First-principles data

Within HSE06, TaRhCuGa in F-43m is found to have a theoretical band gap of 0.41 eV.
Within r2SCAN+D3(BJ)-ATM, the TaVWSi6 (010) surface in Fmm2, No. 42 (thickness t = 7.9 Å) is found to have a theoretical band gap of 0.00 eV.
the body-centered tetragonal tin (101) surface in I4/mmm, No. 139 (thickness t = 7.7 Å) was studied in HSE06, where its theoretical band gap equals 0.00 eV. Experiment gives bulk Sn (α, Fd-3m) a band gap of 0.0 eV (300 K).
Within HSEsol, the (001) surface plane of zinc(II) oxide (ZnO) in Pnma, No. 62 (thickness t = 10.4 Å) is found to have a theoretical band gap of 2.67 eV. When bulk ZnO (P63mc) is measured, the band gap is 3.34 eV.
ordered CdS0.25Se0.75 in C2/m, No. 12 was studied in r2SCAN (remark: doubtful: the gap is so narrow that the bands may be crossed or inverted), where its theoretical band gap equals 0.06 eV.
The (11-20) surface plane of cobalt aluminide (CoAl) in P3m1, No. 156 (thickness t = 6.7 Å) was studied in HSE06, where its theoretical band gap equals 0.00 eV. As measured, bulk CoAl (Pm-3m) has a band gap of 0 eV (metallic, no gap).
Within r2SCAN+D3(BJ)-ATM, the Au4Ag5In (100) surface in C2/m, No. 12 (thickness t = 7.2 Å) is found to have a theoretical band gap of 0.00 eV.
the RuPt2Al4 (10-11) surface in R-3m, No. 166 (thickness t = 10.8 Å) was studied in PBEsol, where its theoretical band gap equals 0.00 eV.
A (110) film of VCoAs (~8 Å thick, indexed on the ordered crystal's axes, outermost Co replaced by Ru) was studied in PBEsol+DMFT, where its theoretical band gap equals 0.00 eV.
Within BLYP, In2AlPSbAs in Pm, No. 6 is found to have a theoretical band gap of 0.00 eV.
Within HSE06, the BaMgBi2 (100) surface in P4/nmm, No. 129 (thickness t = 7.0 Å) is found to have a theoretical band gap of 0.00 eV.
Within TM, HfCoGe in Pnma is found to have a theoretical band gap of 0.00 eV.
Ti15In6Bi2As in Fmmm, No. 69 was studied in r2SCAN+rVV10, where its theoretical band gap equals 0.00 eV.
Within HISS+SOC, the ordered In0.2Al0.8Sb (100) surface in I-4, No. 82 (thickness t = 9.8 Å) is found to have a theoretical band gap of 0.92 eV.
the Ba4PbAt4 (110) surface in C2/m, No. 12 (thickness t = 9.6 Å) was studied in HSE06, where its theoretical band gap equals 0.83 eV.
the Mg3Ga (111) surface in Pm-3m, No. 221 (thickness t = 12.5 Å) was studied in LDA, where its theoretical band gap equals 0.00 eV.
the MnBiO4 (110) surface in I41/amd, No. 141 (thickness t = 7.7 Å) was studied in HSE06, where its theoretical band gap equals 0.00 eV.
Within evGW0@r2SCAN, a sheet of chromium sulfide chloride (CrSCl) in P3m1, No. 156 (2 monolayers) is found to have a theoretical band gap of 3.30 eV.
A sheet of ordered GaSe0.5S0.5 in P-3m1, No. 164 (3 monolayers) was studied in HSE06@PBE, where its theoretical band gap equals 2.46 eV.
Within LDA, a (010) film of Ce2Ru2Al (thickness ≈ 10 Å) is found to have a theoretical band gap of 0.00 eV.
Y2InP in R-3m, No. 166 was studied in HSE06, where its theoretical band gap equals 0.00 eV.
Within HSE06, a (11-20) film of YAu2In (~9 Å thick, indexed on the ordered crystal's axes, outermost Au replaced by Cu) is found to have a theoretical band gap of 0.00 eV.
Within TASK, a (001) film of Y5GeTe4 (thickness ≈ 9 Å) is found to have a theoretical band gap of 0.00 eV.
Within HSE06, a (100) film of LaCoPO (about 10 Å thick, with Lu for the outermost La) is found to have a theoretical band gap of 0.00 eV.
the Ti3WNi2 (110) surface in P4/mmm, No. 123 (thickness t = 4.4 Å) was studied in HSE06, where its theoretical band gap equals 0.00 eV.
Within BEEF-vdW, a (101) film of Mg2Y3Sc (approximately 14 Å in thickness, {301}-oriented in the parent tetragonal frame, indium in place of the outermost magnesium) is found to have a theoretical band gap of 0.00 eV.
the ordered CoIn0.2Al0.8 (110) surface in P4/mmm, No. 123 (thickness t = 4.0 Å) was studied in HSE06, where its theoretical band gap equals 0.00 eV.
Within HISS, the (11-20) surface of Sr2AsI in R-3m (13.7 Å film) is found to have a theoretical band gap of 1.86 eV.
Within r2SCAN+rVV10, a sheet of GeSbTe3 in R3m, No. 160 (1L nanosheet) is found to have a theoretical band gap of 0.00 eV.
the TiNi2Al5 (100) surface in I4/mmm, No. 139 (thickness t = 7.8 Å) was studied in r2SCAN+rVV10, where its theoretical band gap equals 0.00 eV.
Pd6Cu3AgSb2 in Cm, No. 8 was studied in HISS, where its theoretical band gap equals 0.00 eV.
Within HSE06+D3(BJ), a sheet of TaMoSe4 in Pm, No. 6 (2 monolayers) is found to have a theoretical band gap of 0.00 eV.